DFT results

Q: What does r2SCAN+rVV10 give for NF3 on beta-Si3N4 (0001) having 6.0 OH/nm² plus 6.0 NH/nm² (not dissociated, surface concentration 0.67E14 cm-2) (remark: the surface is metastable, as it has a lower form)?
A: The Q_Bader(adsorbate), net is -0.01 e and the E_vac(after adsorption) − E_vac(before adsorption) is -0.02 eV.